Crystal  System  Functional  Remark  Atoms-in-molecules (AIM) charge on the Nb undergoing attack [e]  Partial charge (Bader) on the leaving O [e]
amorphous phase of Nb2O5  reaction Nb-O + H2S → Nb-SH + H-O of one molecule with one Nb-O bond, at one 2.01 Å bond picked for a low transition state, with the attacked Nb bonded to 5 O, and the leaving O to 2 Nb at an angle of 151° to the bond, before the molecule comes  r2SCAN+rVV10  a learned potential made the glass  2.83  -1.09